Calculated properties

| compound | space group | system | theory | remark | result |
|---|---|---|---|---|---|
| single gold adatom on the bare NiSi(010) surface indexed in the Pnma setting with b as the smallest lattice parameter | - | - | r2SCAN+rVV10 | this method missed its lab check on metal adatoms; the thin slab distorts; the surface is metastable, as it has a lower form | adsorption energy from the free atom (negative if bound) -4.079 eV |
| Fe-doped antipolar orthorhombic Pbca ZrO2 with 18.8% Fe on the cation sites and 4.69% charge-compensating O vacancies on the O sites | - | stress-free, one quasi-random Zr26Fe6O61 cell | HSE06 on r2SCAN+rVV10 geometries | not checked against measurements | highest filled level relative to the polar Pca21 phase's (aligned at the anions) 0.08 eV; lowest empty level relative to the polar Pca21 phase's (aligned at the anions) 0.12 eV |
| bare WC(0001), ending in W | - | H2 adsorbed, 0.88 nm² cell | transition-state theory on rev-vdW-DF2//r2SCAN+rVV10 | not checked against measurements | Arrhenius activation energy of molecular desorption (250 °C) 0.37 eV; log10 of the rate constant of molecular desorption in s⁻¹ (150 °C) 10.1; log10 of the rate constant of molecular desorption in s⁻¹ (250 °C) 11.0; log10 of the rate constant of molecular desorption in s⁻¹ (350 °C) 11.5; log10 of the rate constant of molecular desorption in s⁻¹ (450 °C) 11.9 |
| the reaction W(CH3C(CH2)(CH3)N)* → W* + CH3C(CH2)(CH3)N* on W(110) | - | - | harmonic transition-state theory on optB88-vdW//rev-vdW-DF2 | the same calculation in rev-vdW-DF2 missed its lab check on barriers; the saddle is mainly another motion than the bond's breaking | log10 of the forward rate constant in s⁻¹ (200 °C) 10.8; log10 of the forward rate constant in s⁻¹ (300 °C) 11.1; log10 of the forward rate constant in s⁻¹ (400 °C) 11.4; log10 of the backward rate constant in s⁻¹ (300 °C, per site at unit coverages) 9.5 |
| Al-doped antipolar orthorhombic Pbca ZrO2 with 6.25% Al on the cation sites and 1.56% charge-compensating O vacancies on the O sites | - | clamped to the polar phase's (111) plane at +1% biaxial strain, in its own lowest orientation, one quasi-random Zr30Al2O63 cell | HSE06 on r2SCAN+rVV10 geometries | not checked against measurements | energy relative to the polar Pca21 film 29.8 meV per formula unit |
| rutile titanium(IV) oxide | - | F incorporated on the O sublattice (F_O), charge 0, spin 1/2, about Cs symmetry, nucleus: O with 3 Ti at 1.90 to 2.04 Å, 2.04 Å from the atom with the most spin | PBEsol on HSE06 geometries | - | isotropic ¹⁷O hyperfine coupling a 2.00 MHz; axial ¹⁷O hyperfine coupling b (A∥ = a + 2b) -1.11 MHz; net spin on the atom (in its Voronoi cell) 0.008 electrons |
| aqueous HF | - | singlet | ωB97M-V/SMD//B3LYP-D4 with 12 explicit outer waters | - | mean total intrinsic atomic orbital charge on the outer waters 0.17 e |
| a-InGaZnO4 model prepared by cooling at 270 K/ps | - | In atom (neighbours O at 2.04, 2.10, 2.15, 2.19 and 2.27 Å; nearest metal Ga at 3.21 Å), defect-free, quenched sample 3 | HSE06 ΔSCF on r2SCAN geometries | not checked against measurements; a learned potential made the glass | core-level In 3d binding-energy shift (relative to its element's mean in the defect-free film) 0.50 eV |
| sinoite (disilicon dinitride oxide) | - | O vacancy (V_O), charge +1, spin 1/2, about Cs symmetry, nucleus: O with 2 Si at 1.62 to 1.63 Å, 3.62 Å from the atom with the most spin, mean of 2 alike | PBEsol on HSE06 geometries | this charge is never the stable one | isotropic ¹⁷O hyperfine coupling a -4.20 MHz; axial ¹⁷O hyperfine coupling b (A∥ = a + 2b) -0.49 MHz; quadrupole coupling eQVzz/h of ¹⁷O -5.08 MHz; net spin on the atom (in its Voronoi cell) 0.003 electrons |
| the gas-phase dissociation AlClI → AlI + Cl | - | - | r2SCAN-D4//ωB97X-D3(BJ) | not checked against measurements | bond dissociation energy at 0 K 3.40 eV |
| Mo(NH2)(HF)F3* dissociation to Mo(NH2)F3* + HF* on β-Mo2N(001) (Mo/N termination) | - | - | r2SCAN+rVV10//rev-vdW-DF2 | this method puts whole depositions too far uphill; may include the slab's own magnetism | reaction energy (each species adsorbed separately) -0.05 eV |
| α-trisilicon tetranitride | P31c, trigonal | Ta at an interstitial site (Ta_i), with the pure elements as reservoirs | r2SCAN with HSE06 band edges | a lower state may be missing; not checked against measurements | formation energy with Fermi level in mid gap 5.62 eV; most stable charge with Fermi level in mid gap 1 e |
| a-HfO2 (6.7 OH/nm²) | - | reaction O-H* + HfI4 → O-HfI3* + HI at a full inhibitor layer of aniline (bound by aniline + OH* → C6H6N* + H2O; 4.2 per nm²), 1.19 nm² cell | ωB97M-V//r2SCAN+rVV10 | not checked against measurements; a higher saddle may lie on the way; one patch of a glass that a learned potential made | transition-state energy (relative to the separated reactants) 1.61 eV; activation barrier (from the adsorbed state) 2.33 eV; shift of the transition-state energy by the inhibitor (inhibited less uninhibited surface, each at its best site) 3.87 eV |
| TiN(100) (clean surface) | - | reaction Mo(C6H6)2 → C12H11Mo* + H* (by C-H scission, with the H going to the surface's N), 1.16 nm² cell | optB88-vdW//r2SCAN+rVV10 | r2SCAN+rVV10 missed its lab check on barriers | activation barrier (from the adsorbed state) 1.19 eV |
| Yb-doped tetragonal (P42/nmc) HfO2 with Yb on 12.5% of cation sites and compensating vacancies on 3.12% of O sites | - | stress-free, one quasi-random Hf28Yb4O62 cell | r2SCAN+rVV10 | the tetragonal cell is distorted, and is tetragonal only on average; the atoms moved further after the cell was relaxed, which leaves some stress; nearer to cubic than to tetragonal | effective coordination number of Yb 7.6; mean bond length of Yb 2.295 Å; effective coordination number of Hf 6.7; mean bond length of Hf 2.133 Å; effective coordination number of O 3.5; mean bond length of O 2.151 Å |
| the gas-phase dissociative electron attachment e⁻ + BrF4 → BrF3 + F⁻ | - | - | B2GP-PLYP-D3(BJ)//ωB97X-D3(BJ) | not checked against measurements | thermochemical threshold energy at 0 K -2.32 eV |
| amorphous ternary oxide containing indium and zinc in a mole ratio of 1 to 5 | - | O atom (bonded to 2 In and 2 Zn; 3.01 Å from the defect) at an O vacancy holding two H (charge 0; as two H on metals; the missing O was bonded to 3 In; nearest metals In at 2.0 Å, In at 2.3 Å, In at 2.8 Å, Zn at 3.5 Å and Zn at 3.6 Å) | r2SCAN meta-GGA | not checked against measurements; a learned potential made the glass; with the core hole its sign may differ | initial-state O 1s binding-energy shift (relative to its element's mean in the defect-free film) 0.40 eV; initial-state O 1s binding-energy shift (relative to the same atom without the defect) 0.06 eV |
| hydrogen-terminated Si(110) surface | - | reaction GeCl2(g) + H* → GeHCl2* (insertion in a surface bond) at a surface Si atom, 1.25 nm² cell | r2SCAN+rVV10 | not checked against measurements | adsorption energy before reaction (negative if bound) -0.52 eV; reaction energy (from the separated reactants to the product) -0.94 eV |
| reaction Co(CH2CHCH2)(CO)3* + O* → Co(CH2CHCH)(CO)3* + OH* on the Co(0001) surface | - | - | rev-vdW-DF2 | this method puts whole depositions too far uphill | reaction energy (each species adsorbed separately) -0.23 eV |
| tetragonal P42/nmc Hf0.5Zr0.5O2 with Ta substituting 3.12% of the cation sites and N substituting 1.56% of the anion sites | - | stress-free, one quasi-random Zr16Hf15TaO63N cell | HSE06 on r2SCAN+rVV10 geometries | not checked against measurements | theoretical band gap (counting any defect levels) 5.31 eV |
| gas-phase dissociative ionization e⁻ + EtCOMe → CH3CO + C2H5⁺ + 2 e⁻ | - | parent molecule: 2-butanone | CCSD(T)//ωB97X-D3(BJ) | - | thermochemical threshold energy at 0 K 11.62 eV |
| formation of CoH2(CH2CHCH2)(CO)2 from Co(CH2CHCH2)(CO)2 and H2 by gas-phase oxidative addition | - | - | ωB97X-D3(BJ) | a species has a lower, rearranged form | H-H distance (broken bond, in the product) 1.69 Å; H-H Mayer bond order (broken bond, in the product) 0.11; Co-H distance (new bond in the product) 1.46 Å; Hirshfeld charge on the Co in the product -0.02 e |
| antipolar orthorhombic (Pbca) ZrO2 with N on 3.12% of the anion sites and compensating vacancies on 1.56% of the O sites | - | stress-free, Zr32O61N2 cell | HSE06 on r2SCAN+rVV10 geometries | not checked against measurements | highest filled level relative to the polar Pca21 phase's (aligned at the anions) 0.04 eV; lowest empty level relative to the polar Pca21 phase's (aligned at the anions) -0.04 eV |
| amorphous multicomponent oxide with In, Ga and Zn cations in a mole ratio of 2:1:3 | - | O atom (bonded to 2 In and 1 Ga; 2.55 Å from the defect) at an O vacancy holding two H (charge 0; as two H on metals; the missing O was bonded to 1 In, 1 Ga and 2 Zn; nearest metals Ga at 1.9 Å, Zn at 2.1 Å, Zn at 2.1 Å, In at 2.4 Å and Zn at 3.3 Å) | r2SCAN meta-GGA | not checked against measurements; a learned potential made the glass; with the core hole its sign may differ | initial-state O 1s binding-energy shift (relative to its element's mean in the defect-free film) 0.02 eV; initial-state O 1s binding-energy shift (relative to the same atom without the defect) -0.21 eV |